compound & case & method & remark & O 1s binding energy shift without final-state effects, relative to the O average in the defect-free film [eV] & initial-state O 1s core-level binding energy shift relative to the same atom in the defect-free structure [eV] \\
\hline
amorphous InGaZnO4 (cooled at 270 K/ps) & O atom (bonded to 1 In and 2 Zn; 3.47 Å from the defect) at an O vacancy holding one H (charge +1; as H on metal; the missing O was bonded to 1 In, 1 Ga and 2 Zn; nearest metals Ga at 1.9 Å, Zn at 2.4 Å, Zn at 2.5 Å, In at 2.8 Å and Ga at 3.3 Å) & r2SCAN & not checked against measurements; a learned potential made the glass; without the cell's charged background, about 0.2 eV higher per unit of positive charge; with the core hole its sign may differ & 0.03 & 0.23 \\